Computed values

## ZrO glass (atomic ratio Zr:O = 33.3:66.7), S-on-Zr substitution, averaged over sites
HSE results
remark: this method failed its lab check; a learned potential made the glass
Anderson effective correlation energy U for the +1 charge state: -2.82 eV
Anderson effective correlation energy U for the 0 charge state: 2.69 eV

## TaO glass (atomic ratio Ta:O = 28.6:71.4), Ti-on-Ta substitution, averaged over sites
HSE results
remark: this method failed its lab check; a learned potential made the glass; only 1 of 6 sites gave a value
Anderson effective correlation energy U for the -2 charge state: 1.02 eV